r²SCAN run on Mg2GaVP4 [I-4] finished: formation energy from the elements = -0.44 eV/atom